Computed values

Zr segregated to the coincidence interface between Mo(001) and TiN(001), substituting for Mo 1.2 Å from the interface plane, one solute atom per 0.79 nm², matched at 8:9 surface cells, rotated by 45°, TiN strained by -0.7% and -0.7% / DFT (r2SCAN) (remark: not checked against measurements; an idealized interface, with no sites tried inside the TiN) / solute binding energy relative to a substitutional site in bulk Mo, negative if bound -0.71 eV
Hf at the Σ3 (110) twist grain boundary in bcc Mo, one solute atom per 0.84 nm² / DFT (r2SCAN) (remark: this method missed its lab check) / E_seg,min (from a bulk Mo substitutional site, negative if bound) 0.04 eV